r2SCAN+rVV10 predicts that Bi2CdO2Se2 (P-4m2) has a formation energy of -0.99 eV per atom. PBEsol, harmonic gives descloizite (PbZnVO₄(OH)) a lowest optical phonon at Γ (negative if imaginary) by PBEsol of -42 cm⁻¹, a highest phonon at Γ without the LO shift by PBEsol of 3045 cm⁻¹, a lowest phonon among the waves that double the cell (negative if imaginary) by PBEsol of -5 cm⁻¹, a most imaginary phonon (negative, or 0 if there is none) by PBEsol of -42 cm⁻¹ and a top of the phonon spectrum by PBEsol of 3083 cm⁻¹. DFT-r2SCAN gives the (111) surface plane of B1 Co6 Ta2 (Fm3̄m) a surface energy of 2.63 J/m². DFT-HSE06 predicts that alpha-CsReO₄ has a calculated band gap of 5.89 eV. DFT-r2SCAN predicts that B2 Mo1 Ti1 (Amm2) has a volume of 10.3 Å³ per atom. r2SCAN, from the Fermi surface gives Lu1 P4 Ru6 (P6̄m2) a mean plasma frequency of 3.11 eV. DFT-r2SCAN gives the (01-18) surface of Ti2VMo2 (R-3m) a work function of 4.12 eV. DFT-HSE06 predicts that Ga1 K3 O3 (C2/m) has a calculated least direct gap of 4.33 eV. HSE06 with spin-orbit coupling where it matters, averaged at 300 K, over all directions predicts that Ag3AsSe4 (Pmn21) has a mean hole mass in HSE06 of 0.93 mₑ. r2SCAN+rVV10 gives beta-V2O5 (P21/m) a shear modulus of 48 GPa and a Young's modulus of 115 GPa. r2SCAN+rVV10 gives Bi2 O5 Si1 (Cmc2₁) a lowest optical vibration at Γ of 58 cm⁻¹ and a highest vibration at Γ, with the longitudinal shift of 1085 cm⁻¹. r2SCAN+rVV10 predicts that the (010) surface of ZnAlON (Pca21) has an ionization energy of 5.81 eV.